Simulation summary

Formula; Space group; System; Method; Remark; Harmonic mean of the directional hole effective masses [m₀]
Li2CaMn3O8; R-3m; -; GGA-PBE; doubtful; 3.209
Na5AgF6; P2/m; +1.6% uniaxial strain along [100]; LDA; doubtful; 8.842